Calculated properties

- hafnium nickel phosphide HfNi2P2 in P-3m1: DFT (PBEsol) cell volume per atom 13.9 Å3/atom
- lead zinc sulfide Pb2ZnS3 in Cmcm: DFT (PBEsol) conduction-band effective mass 0.57 m0
- rock-salt InN in Fm-3m, +3% uniaxial strain along [110]: DFT (PBEsol) min. optical phonon freq. at Γ (imag. as negative) 216.8 cm⁻¹
- barium iridium rhodium boride BaIrRhB2 in I-4m2: DFT (PBEsol) second-order elastic constant C33 129.8 GPa, second-order elastic constant C44 30.59 GPa, direction-averaged Drude plasma frequency 2.935 eV, free-carrier plasma energy in the ab plane 3.126 eV, ωp ∥ c 2.510 eV, ⟨ρλ⟩ (orientational average) 29.11 10⁻¹⁶ Ω m²